[HSE06 on r²SCAN geometries] amorphous InGaZnO4 of low density (4.75 g/cm³), Ga atom (bonded to 4 O; 3.77 Å from the defect) at an O vacancy holding one H (charge -1; as H on metal; the missing O was bonded to 2 In, 1 Ga and 1 Zn; nearest metals Ga at 1.7 Å, Zn at 2.6 Å, In at 2.6 Å, In at 3.0 Å and Zn at 3.4 Å) (remark: such values missed their lab check; a learned potential made the glass; it may ionize in a larger cell; metals trap two of the electrons, and in HSE06 such forms are almost never as stable as charge +1; includes a lasting rearrangement of the glass): quadrupole coupling C_Q of ⁷¹Ga = -19.3 MHz